| Formula | System | Functional | Remark | Stable charge state at the VBM of amorphous InGaZnO<sub>4</sub> [e] | q at E<sub>F</sub> = E<sub>CBM</sub> of amorphous InGaZnO<sub>4</sub> [e] |
|---|---|---|---|---|---|
| an O vacancy with added S near the interface of amorphous Al2O3 on amorphous InGaZnO4 | 1.2 Å into the amorphous Al2O3 from interface 1 | r2SCAN meta-GGA | one site in one model; shallow levels aren't counted | 2 | 0.00 |
| model 2 of the a-SiO<sub>2</sub>/a-InGaZnO<sub>4</sub> interface with a nearby O vacancy and added H | within non-crystalline SiO<sub>2</sub>, 0.5 Å from interface no. 2 | TASK | one site in one model; shallow levels aren't counted; the passivant doesn't stay bonded at the defect; its depth differs with its charge | 3 | 1 |